| formula | symmetry | case | functional | remark | A$_{iso}$(⁹³Nb) [MHz] | axial part (A∥ − A$_{iso}$)/2 of the niobium-93 hyperfine tensor [MHz] |
|---|---|---|---|---|---|---|
| monoclinic HfO2 | P21/c | Al on Hf's site next to Nb on Hf's site, charge +1, spin 1/2, about C1 symmetry, nucleus: Nb with 7 O at 1.94 to 2.27 Å, part of the defect, 4.04 Å from the atom with the most spin | HSE06 | transition-metal guests' couplings missed their lab check; a lower, rearranged state exists | 1.01 | 0.36 |